{"compound": "Ga3V5", "space_group": "Fmmm", "system": "neutral vanadium monovacancy (11-fold site), 32-atom simulation cell, V-rich chemical potentials", "method": "PET-MAD-S 1.6 (machine-learned potential)", "E_form [eV]": 1.9}
{"compound": "Rh3NiAl4", "space_group": "P4/mmm", "system": "neutral Rh-on-Al antisite (8-fold site), 32-atom cell, from the pure elements", "method": "HSE06", "remark": "doubtful: it includes the strain energy of another functional's geometry", "E_form [eV]": 3.3}